Simulation summary

CCSD(T)//ωB97X-D3(BJ) predicts that the gas-phase ion-pair formation e⁻ + MoCl3(NCMe) → MoCl3⁻ + MeCN⁺ + e⁻ (NCMe: acetonitrile) (remark: not checked against measurements) has an Eth (thermochemical, 0 K) of 10.41 eV.